Calculated properties

trigonal Ru2W in #164 by r2SCAN -> Debye temperature from elastic constants 357.3 K
trigonal ordered Sn0.25Si1.25Ge0.5C in #156 by rev-vdW-DF2 (remark: doubtful: it includes the strain energy of another functional's geometry) -> E_form 0.34 eV per atom